First-principles data

## tetragonal SrCu₁₂ [#139]
r²SCAN results
states at the Fermi level per eV per atom of its element (Sr 4d): 0.37
states at the Fermi level per eV per atom of its element (Cu 3d): 0.085

## orthorhombic Cr₃RhB₃ [#63]
r²SCAN results
states at the Fermi level per eV per atom of its element (Cr 3d): 0.46
states at the Fermi level per eV per atom of its element (Rh 4d): 0.44
states at the Fermi level per eV per atom of its element (B 2p): 0.10

## hexagonal CaIr₆Si₄ [#187]
r²SCAN results
states at the Fermi level per eV per atom of its element (Ca 3d): 0.18
states at the Fermi level per eV per atom of its element (Ir 5d): 0.33
states at the Fermi level per eV per atom of its element (Si 3p): 0.13

## monoclinic Co₃Pt₇ [#12]
r²SCAN results
states at the Fermi level per eV per atom of its element (Co 3d): 0.96
states at the Fermi level per eV per atom of its element (Pt 5d): 0.67

## monoclinic Mg₂Pt₄Zn₃ [#12]
r²SCAN results
states at the Fermi level per eV per atom of its element (Pt 5d): 0.20
states at the Fermi level per eV per atom of its element (Zn 3d): 0.008

## tetragonal Ba₅Mg₄In [#123]
r²SCAN results
states at the Fermi level per eV per atom of its element (Ba 5d): 0.93
states at the Fermi level per eV per atom of its element (In 5s): 0.036
states at the Fermi level per eV per atom of its element (In 5p): 0.86

## Ba2Pd3AuGa4 [P-4m2]
r²SCAN results
states at the Fermi level per eV per atom of its element (Ba 5d): 0.55
states at the Fermi level per eV per atom of its element (Pd 4d): 0.21
states at the Fermi level per eV per atom of its element (Au 5d): 0.11
states at the Fermi level per eV per atom of its element (Ga 4s): 0.059
states at the Fermi level per eV per atom of its element (Ga 4p): 0.66

## hexagonal Sc₃Pt₂Ga₃ [#189]
r²SCAN results
states at the Fermi level per eV per atom of its element (Sc 3d): 0.69
states at the Fermi level per eV per atom of its element (Pt 5d): 0.15
states at the Fermi level per eV per atom of its element (Ga 4s): 0.035
states at the Fermi level per eV per atom of its element (Ga 4p): 0.40

## tetragonal Y₆CoZn [#139]
r²SCAN results
states at the Fermi level per eV per atom of its element (Y 4d): 0.87
states at the Fermi level per eV per atom of its element (Co 3d): 0.31
states at the Fermi level per eV per atom of its element (Zn 3d): 0.020

## rhombohedral BaNiRhZn [#160]
r²SCAN results
states at the Fermi level per eV per atom of its element (Ba 5d): 0.27
states at the Fermi level per eV per atom of its element (Ni 3d): 0.77
states at the Fermi level per eV per atom of its element (Rh 4d): 0.65
states at the Fermi level per eV per atom of its element (Zn 3d): 0.013

## cubic Sc₃NiAl₂C [#227]
r²SCAN results
states at the Fermi level per eV per atom of its element (Sc 3d): 0.49
states at the Fermi level per eV per atom of its element (Ni 3d): 0.34
states at the Fermi level per eV per atom of its element (Al 3p): 0.22
states at the Fermi level per eV per atom of its element (C 2p): 0.068

## Sc4ZrSb5 [Immm]
r²SCAN+rVV10 results
states at the Fermi level per eV per atom of its element (Sc 3d): 0.28
states at the Fermi level per eV per atom of its element (Zr 4d): 0.80
states at the Fermi level per eV per atom of its element (Sb 5s): 0.002
states at the Fermi level per eV per atom of its element (Sb 5p): 0.093

## LaCu2Sn2 [I4/mmm]
r²SCAN results
states at the Fermi level per eV per atom of its element (La 5d): 0.47
states at the Fermi level per eV per atom of its element (La 4f): 0.097
states at the Fermi level per eV per atom of its element (Cu 3d): 0.083
states at the Fermi level per eV per atom of its element (Sn 5s): 0.027
states at the Fermi level per eV per atom of its element (Sn 5p): 0.29

## Y2Ag3MgSe6 [C2/m]
r²SCAN results
states at the Fermi level per eV per atom of its element (Ag 4d): 0.25
states at the Fermi level per eV per atom of its element (Y 4d): 0.072
states at the Fermi level per eV per atom of its element (Se 4p): 0.48

## SrPt4In6 [I-42m]
r²SCAN results
states at the Fermi level per eV per atom of its element (Sr 4d): 0.43
states at the Fermi level per eV per atom of its element (Pt 5d): 0.20
states at the Fermi level per eV per atom of its element (In 5s): 0.051
states at the Fermi level per eV per atom of its element (In 5p): 0.50

## tetragonal YPdAsO [#129]
r²SCAN results
states at the Fermi level per eV per atom of its element (Y 4d): 0.16
states at the Fermi level per eV per atom of its element (Pd 4d): 0.45
states at the Fermi level per eV per atom of its element (As 4s): 0.015
states at the Fermi level per eV per atom of its element (As 4p): 0.71
states at the Fermi level per eV per atom of its element (O 2p): 0.058